Formula, Space group, System, Functional, Average volume per atom [A^3/atom]
PbHfSr2O6, I4/m, -, SevenNet-l3i5 (machine-learned potential), 14.6
Pt6GeSi2, P-62m, -1% uniaxial deformation along [11-20], PBEsol, 14.7